DFT results

Calculations on crednerite CuMnO2 with LDA+U yield a spin-spiral wave vector magnitude q from the generalized Bloch theorem of 0 ° per nm.